Task: estimate the LMBJ result for MgK2Cl2I2 in I4/mmm, #139.
Answer: mh* (harmonic average over directions) 1.686 mₑ

Task: estimate the LDA result for the copper manganese oxide CuMnO2 in P-1, #2 (biaxial ε∥ = -2%, (001) plane).
Answer: net spin moment 0.00 Bohr magnetons per atom